First-principles data

formula, space group, case, functional, remark, result
PbGe4C, "P3m1, No. 156", -, LDA (VWN), -, density of states within about 0.2 eV of the Fermi level 0.263 states/eV per atom
Ti3RuCN3, "Pmm2, No. 25", -, LAK, doubtful: it includes the strain energy of another functional's geometry, formation energy -1.2 eV/atom
Cu4Ag, "C2/m, No. 12", -, DFT-r2SCAN, -, density of states within about 0.4 eV of the Fermi level 0.287 states/eV per atom; highest zone-centre vibration of the computed cell 243.9 cm⁻¹
RbGaPH, P63mc, -, DFT-PBEsol, -, static dielectric constant 10
B19 MoIr, "Pmma, No. 51", -, DFT-r2SCAN, -, density of states within about 0.2 eV of the Fermi level 0.661 states/eV per atom; mean Fermi velocity 5.888 10⁵ m/s
TiNbMn4, "F-43m, No. 216", -, SevenNet-0 (machine-learned potential), -, shear modulus (Hill average) 29.20 GPa; Young's modulus (Hill average) 83.51 GPa; elastic constant C11 239.1 GPa; elastic constant C12 178.5 GPa; elastic constant C44 28.48 GPa; Poisson's ratio (Hill average) 0.430
Ba6Se3TeS2, C2/m, -3% biaxial strain in the (001) plane, r²SCAN+D4, -, "energy relative to the unstrained cell 17.68 meV/atom; mean in-plane stress, positive in tension -2.709 GPa"
WReS3Te, "P3m1, No. 156", "+1.12% shear, axes [0001] and [1-100]", rVV10, without LO-TO splitting, highest zone-center phonon 405 cm-1
Ni3Au2Bi, "P-6m2, No. 187", -, DFT-PBEsol, -, density of states within about 0.2 eV of the Fermi level 0.841 states/eV per atom; shear modulus (Hill average) 41.48 GPa; Young's modulus (Hill average) 113.1 GPa; elastic constant C11 215.9 GPa; elastic constant C12 118.5 GPa; elastic constant C13 93.72 GPa
Sn2SeTe, "P4/nmm, No. 129", lattice fixed to that of Pb2SeTe, DFT-r2SCAN, -, mean distance to the nearest neighbour 2.881 Å; mean distance from the Sn site to its 6 nearest neighbours 3.186 Å
SnSiSe3, "P21/c, No. 14", -, DFT (LDA), doubtful: it includes the strain energy of another functional's geometry, formation energy -0.4 eV/atom
In2Ga2AlP5, "R3m, No. 160", -, DFT-r2SCAN, -, volume 22 Å³/atom
In2Al3N5, "R-3m, No. 166", -, DFT-r2SCAN, without LO-TO splitting, highest zone-center phonon 747 cm-1
Ta2TiSi2C5, "P3m1, No. 156", -, r²SCAN+SOC, -, volume 12 Å³/atom
BaAuZn2Si, "I4mm, No. 107", -, DFT-HSE06, -, volume 22 Å³/atom
W4Se5Te3, "P3m1, No. 156", -, rVV10, without LO-TO splitting, highest zone-center phonon 280 cm-1
MgHgO2, "R-3m, No. 166", -, SG4, -, static dielectric constant 9
Mg2SnS3, "P-3m1, No. 164", -, DFT-PBEsol, -, elastic Debye temperature 402.3 K
Sc2Se2Te, Immm, -, DFT (LDA), without LO-TO splitting, highest zone-center phonon 258 cm-1
Ag5Al, P4/mmm, -0.75% uniaxial strain along [100], DFT-HSE06, -, "density of states within about 0.2 eV of the Fermi level 0.244 states/eV per atom; energy relative to the unstrained cell 0.379 meV/atom; uniaxial stress, positive in tension -0.961 GPa"
Ga5P3As2, "I-4m2, No. 119", -, DFT-PBEsol, without LO-TO splitting, highest zone-center phonon 370 cm-1
CaBi2ZrO6, "R3, No. 146", -, DFT (LDA), -, bulk modulus 106 GPa
ZrV2CN2, "Imm2, No. 44", -, DFT-r2SCAN, -, volume 10 Å³/atom
Ag2ScGaSe4, I-4, -, DFT-PBEsol, doubtful, hole mass (harmonic mean over directions) 2.169 m_e